Computed values

formula  space group  system  theory  remark  result
rearranged form of bare monoclinic HfO2(001), after replacing 11.4 O per nm² by S  -  1.05 nm² surface cell  r2SCAN+rVV10  a rebuilt layer, which a real surface needn't reach  valence band maximum of the slab's upper half relative to vacuum -7.11 eV; LUMO level of the upper half of the slab relative to vacuum -5.04 eV
O vacancy near the amorphous HfO2/amorphous In2O3 interface  -  a-In2O3 side, 6.5 Å from interface 1, site with 4 In nearest neighbors  r²SCAN  one site in one model; one charge is only metastable; the glass itself may hold the carrier; a lower structure may be missing; the same calculation in HSE06 missed its lab check  thermodynamic transition level ε(+2/0) relative to the valence band maximum of amorphous In2O3 1.66 eV
wurtzite ZnO  P63mc  N on O's site, charge -1, no free-carrier scattering, 1e20 defects/cm³  r2SCAN + T-matrix and Boltzmann transport  this method missed its lab check on dopants that give free carriers; the defect's scattering is probably a little low; the longest shear waves are probably too slow  average defect scattering rate of 0.5 THz phonons from the force-constant difference alone 0.0044 ns⁻¹; average defect scattering rate of 1 THz phonons from the force-constant difference alone 0.072 ns⁻¹
a Si dangling bond (backed by one Ge, one O and one Si) near the interface of HfO2/SiO2 on Si0.75Ge0.25(001) strained to Si  -  0.6 Å into the Si0.75Ge0.25 from interface 1, the upper (001) face of Si0.75Ge0.25 against SiO2, total charge 0, reaction: Si-H → bare Si + H on a nearby anion  HISS  one path at one site in one model; the same calculation in HSE06 missed its lab check  forward activation energy 3.55 eV
an isolated pair of neutral In and Bi atoms  -  lowest electronic state found, head-on collision, by centre-of-mass energy  scalar-relativistic MP2  not checked against measurements; lacks spin-orbit coupling, which matters here  distance of closest approach at 1 eV 2.151 angstrom; distance of closest approach at 3 eV 2.018 angstrom; distance of closest approach at 10 eV 1.801 angstrom; distance of closest approach at 30 eV 1.561 angstrom; distance of closest approach at 100 eV 1.285 angstrom
In-Ga-O in the amorphous phase (In:Ga at. ratio 3:1)  -  In atom (bonded to 5 O at 2.05 to 2.24 Å), pristine structure from quench run 2  r²SCAN  such values missed their lab check, which had only other elements; a learned potential made the glass  ¹¹⁵In quadrupole coupling C_Q (eQV_zz/h) -216 MHz; quadrupolar asymmetry 0.77
clean CoSi2(111) surface with Si–Co–Si trilayer termination  -  surface Si atom (bonded to H, 3 Co and 2 Si; level with the adsorbate-free surface's top heavy atom) beside reacted SiH4 (split into SiH3 (on Co) and H (on Co and Si)), coverage 0.91 × 10¹⁴ cm⁻²  PBEsol ΔSCF on r2SCAN+rVV10 geometries  its lab check passed, but had no case like this; other products may be lower  BE(Si 2p3/2) relative to the Fermi edge with single-line experimental calibration 99.28 eV; binding energy offset of the silicon 2p3/2 photoemission peak from the substrate's own peak -0.30 eV
Cu adatom on a free-standing 1T-HfS2 monolayer containing a single top-layer S vacancy  -  -  HSE06+rVV10 on r2SCAN+rVV10 geometries  the same calculation in r2SCAN+rVV10 missed its lab check  binding energy at the global-minimum site with respect to the free atom, positive if bound 3.35 eV; saddle-point energy for permeation relative to the free atom -1.57 eV; relative energy of the deepest site (zero: adatom on pristine sheet) -0.95 eV; energy at the through-sheet saddle point with respect to an adatom on the defect-free sheet 0.83 eV
zb-ZnO:Sr with Sr on 8.33% of cation sites  -  σ = 0, single SQS configuration, Zn44Sr4O48  r2SCAN+rVV10  not checked against measurements  cell length a 4.606 angstrom
[Pb(OH)(H2O)4]+ in aqueous media  -  roughly square pyramidal, singlet  ωB97M-V/SMD//B3LYP-D4 with no outer waters  -  Pb–OH Wiberg bond index 0.60; smallest Wiberg bond order among the Pb–OH2 bonds 0.14; largest Pb–water Wiberg bond order 0.20
hexagonal aluminium nitride (AlN)  P63mc, hexagonal  wurtzite, [0001] tension at a fixed hydrostatic pressure of 4 GPa, other stress components relaxed, stress and strain relative to the hydrostatic state  HSE06 on r2SCAN geometries  on a coarse k-mesh that may miss the band edges  band gap at the r2SCAN maximum stress 3.63 eV
the reaction cyclo[CH(SiI3)CHCHCHCH]* → (Cp)* + SiI3* on Si-terminated IrSi(011) (axes b < a < c)  -  -  harmonic transition-state theory on r2SCAN+rVV10//rev-vdW-DF2  the same calculation in rev-vdW-DF2 missed its lab check on barriers  log10 of the forward rate constant in s⁻¹ at 200 °C 0.0; log10 of the forward rate constant in s⁻¹ at 300 °C 2.6; log10 of the forward rate constant in s⁻¹ at 400 °C 4.4; log10 of the reverse rate coefficient in s⁻¹ per surface site at 300 °C, for unit coverages of the reacting species -8.6; log10 of the reactive sticking probability at 300 °C 0.0
Mo(C6H6) adspecies on the Si termination of Mo3Si(110)  -  -  RPBE//rev-vdW-DF2  the same calculation in rev-vdW-DF2 missed its lab check  formation energy (reference species: Mo(s), CH4(g), H2(g)) 6.81 eV
5-atom Co cluster on the Ti(0001) surface  -  best structure from the search, no reaction with the substrate  PBEsol  the same calculation in r2SCAN+rVV10 missed its lab check; includes a change of the slab's own moment; a larger cell may hold a lower, longer shape; the program warned about an electronic state; the slab's magnetism may be an artefact; its magnetic state differs between methods  per-atom dissociation energy of the supported cluster into isolated adatoms 0.06 eV; energy to remove one atom from the cluster as an isolated adatom 0.08 eV
Cu4 cluster adsorbed on clean RuO2(110)  -  best structure from the search, no reaction with the substrate  r2SCAN+rVV10  this method missed its lab check; the slab's magnetism may be an artefact  per-atom dissociation energy of the supported cluster into isolated adatoms 0.95 eV; energy to remove one atom from the cluster as an isolated adatom 1.46 eV; per-atom energy with the bulk metal as zero 0.73 eV; E_b/n relative to isolated gas-phase atoms (positive = bound) 3.41 eV; energy to split into supported clusters of 2 and 2 atoms 0.77 eV
layered hexagonal (held flat) AlN with Sr on 4.17% of the cation sites and Sn on 4.17% of the cation sites  -  stress-free, one quasi-random Al44Sr2Sn2N48 cell  PBEsol  not checked against measurements  total energy difference with respect to the wurtzite phase 228.9 meV per formula unit